Simulation summary

With PBE0@PBE, we obtain for a two-dimensional structure of SnPtSe₄ (+2.4% in-plane uniaxial strain perpendicular to the shortest lattice vector, other dimensions fixed) an ionization potential (IP) of 6.43 eV. Calculations on a two-dimensional structure of ZrTiSn₂S₈ with LAK yield an ionization potential (IP) of 7.04 eV. Calculations on a two-dimensional structure of InTeI (uniaxial strain ε_xx = +3%, x ∥ shortest lattice vector) with RPBE yield an ionization potential (IP) of 6.07 eV. With AM05, we obtain for a two-dimensional structure of LiAlI₄ an ionization potential (IP) of 5.62 eV. With DFT-r2SCAN, we obtain for a two-dimensional structure of SnZnS₂ (remark: doubtful) an ionization potential (IP) of 6.20 eV. Calculations on a two-dimensional structure of ordered W₀.₅Mo₀.₅Te₂ with DFT-r2SCAN yield an ionization potential (IP) of 4.95 eV. With HSE06@PBE, we obtain for a two-dimensional structure of ordered MoS₁.₅Se₀.₅ (both in-plane lattice constants changed by -2.4%) (remark: doubtful) an ionization potential (IP) of 6.00 eV. With DFT-PBE, we obtain for a two-dimensional structure of CrCl₃ an ionization potential (IP) of 6.69 eV.